DFT results

crystal  symmetry  case  method  nearest-neighbour distance of Ni in the bulk, charge state 0 [Å]  net charge on the nickel atom from Löwdin population analysis, for the bulk defect with total charge 0 [e]  bulk defect relaxation volume (q = 0) [Å^3]
C1 Si1  P6₃mc, no. 186  interstitial Ni at the Si core of the basal 90° Shockley partial, 4H polytype, Burgers vector 1/3⟨1-100⟩, line along ⟨11-20⟩, glide plane (0001), core structure: glide set, with the double-period reconstruction, one defect per 12.3 Å of line  r2SCAN  1.98  0.68  8.6